Calculated properties

When HgBe4TeSe3 (space group No. 160) is calculated with r2SCAN meta-GGA, the net spin moment is 0.00 μB/atom.